First-principles data

We ran r2SCAN on ScCo<sub>4</sub>In (space group F-43m, cubic) and found that its largest atomic moment is 1.86 μB, its magnetisation is 0.90 T, its size of the spin polarisation at Fermi level is 60 % and its lead of parallel spins over the best other order is 52 meV per magnetic atom.
When Pb<sub>3</sub>Sn (space group Pm-3m, cubic) is calculated with r²SCAN+rVV10, the shear modulus is 13 GPa and the Young's modulus is 35 GPa.